Computed values

Compound  Space group  Case  Theory  Remark  Result
GeTe2O8  Cc, No. 9  -  r2SCAN+rVV10  -  heat of formation -1.2 eV per atom
AcAg2Cd  Fm-3m  -  r²SCAN  -  magnetization M 0.0 μ_B/atom
Fe5AlS8  F-43m, No. 216  double counting: fixed, bands: r2scan, kelvin: 600, wavelength: 5000  r2SCAN+DMFT at 600 K with no U on the anions and a fixed double counting  -  band gap in the paramagnetic state (DMFT optics) 0.0 eV; DMFT-calculated reflectivity R at λ = 5000 nm 76 %; DMFT absorption coefficient at 5000 nm 17.9 per μm; optical spectral weight ratio SW_DMFT/SW_band (0.5 eV cutoff) 87 %; solar-weighted absorptance of a smooth, flat surface from dynamical mean-field theory 61 %; DMFT luminous transmittance of a 10 nm thick metallic film 45 %
Cu12ZnAl2GeS16  I-42m, No. 121  -  r²SCAN  -  minimum ħω_p over polarizations 2.89 eV; principal plasma energy ratio ħω_p,mid/ħω_p,max 0.97; planar-surface αs 52 %; daylight transmittance at a film thickness of 200 nm 14 %; plasmonic FOM (−Re ε/Im ε) at 555 nm 0.00; reflectance at 555 nm 7 %
VAsO3  R-3  temperature: 300  Boltzmann equation in r2SCAN+rVV10  without scattering by spins  Tr(κL)/3 at 300 K from DFT (r2SCAN) and the Boltzmann transport equation 24.99 W/(m K)
SrNi3As3  Pm-3n, No. 223  -  r²SCAN  -  magnetization M 0.0 μ_B/atom
Sr9Y2O12  P-3m1  -  r2SCAN+rVV10  -  magnetization M 0.0 μ_B/atom
TlSb2I3(201) surface  C2/m, No. 12  -  r2SCAN+rVV10  -  surface energy per unit area 0.2 J m-2
TiCoB  Cmcm, No. 63  -  r2SCAN, Reuss's bound at 300 K  -  r2SCAN Reuss-averaged bulk modulus at 300 K 196.5 GPa
ordered In0.5Al0.5Sb  I-42d, No. 122  -  r2SCAN+rVV10  -  magnetization M 0.0 μ_B/atom
Bi2FeGaO6  R3, No. 146  -  r2SCAN+U, with HSE06's ε∞  -  g33,max 132.4 mV m/N; max. k_t² 38.9 %; maximum thickness-shear mode (TSM) coupling k² 66.8 %; highest thin-film figure of merit for energy harvesting (e31,f²/ε) 73.2 GPa
PbBi12O20  I23  wavelength: 248, thickness: 2000, diameter: 50, bias: 3, gap: HSE06, bands: semilocal  AMSET (on r2SCAN's bands)  -  electron mobility in the photodiode 2.2 cm² V⁻¹ s⁻¹; hole drift mobility in the photodiode 7.7 cm² V⁻¹ s⁻¹